Crystal & Symmetry & System & Functional & Result \\
\hline
Rb$_{2}$SbSeCl$_{5}$ & I4mm & - & LAK & median energy of optical excitations 8.120 eV \\
MgCdAgInS$_{4}$ & Cm & +3.6% shear deformation between [001] and [010] & DFT (PBEsol) & median energy of optical excitations 5.153 eV; strain-induced change in total energy 1.530 meV/atom; shear stress 0.574 GPa \\
PbBF$_{5}$ & Pmn2$_{1}$ & - & MGGAC & median energy of optical excitations 9.848 eV \\
CaSn$_{2}$S$_{3}$ & P$\bar{3}$m1 & at 3 GPa & r2SCAN meta-GGA & median energy of optical excitations 3.614 eV \\
Mg$_{4}$ZnS$_{5}$ & R$\bar{3}$m & with the lattice vectors of Mg$_{4}$ZnSe$_{5}$ & r2SCAN meta-GGA & median energy of optical excitations 6.281 eV \\
NaGaTe2 & P-4m2 & at the lattice parameters of AgGaTe2 & WC & median energy of optical excitations 4.131 eV \\
CaHfN2 & P4/nmm & - & r2SCAN meta-GGA & median energy of optical excitations 6.222 eV \\
Zn$_{4}$PbGeO$_{8}$ & C2/m & - & DFT (PBEsol) & median energy of optical excitations 6.910 eV \\